First-principles data

formula; system; method; shortest Zn–P distance around Zn (×4) [Å]; Zn–P bond-stretching force constant (4 nearest P neighbours) [eV/Å²]; shortest Zn–Al distance around Zn (×6) [Å]; Zn–Al bond-stretching force constant (6 nearest Al neighbours) [eV/Å²]
zinc-blende aluminum monophosphide; zinc interstitial, q = +2; HSE06; 2.39; 4.0; 2.85; 2.0